DFT results

Compound, Space group, Theory, Volumetric mass density [g/cm³], ⟨dNN⟩ [Å], Cell length a [Å], Cell length c [Å], Average of the 4 shortest interatomic distances from the Pt site [Å]
La2PtO4, "I4/mmm, #139", PBEsol, 8.610, 2.076, 3.904, 13.59, 1.952